Computed values

At the r2SCAN+SOC level, HfZrSn₂S₈ (I4̄m2) shows a theoretical band gap of 1.3 eV.
According to HSE06, TaNiSi (P6̄2m) has a theoretical band gap of 0.0 eV.
According to TPSS, β-SeO₂ (+0.8% biaxial strain in the (001) plane) has a theoretical band gap of 3.8 eV.
At the r²SCAN level, Ta4GaInC2 (P-6m2) (on the lattice of Ta4GaAlC2) shows a theoretical band gap of 0.0 eV.
According to MS-PBEl, SrPdAg4 (P-6m2) (on the lattice of SrPdCu4) has a theoretical band gap of 0.0 eV.
According to LDA, Fe3PtCo2 (Cmmm) has a theoretical band gap of 0.0 eV.
At the HSE06 level, In₄PAsSb₂ (Pmm2) (at 3 GPa) shows a theoretical band gap of 0.6 eV.
At the HSE06 level, Pd₂AgSn₂ (P3̄m1) shows a theoretical band gap of 0.0 eV.